Calculated properties

When ZrW<sub>3</sub>CrN<sub>5</sub> (space group R3m) is calculated with MACE-MPA-0 (machine-learned potential) (remark: without LO-TO splitting), the top optical phonon is 556 cm-1.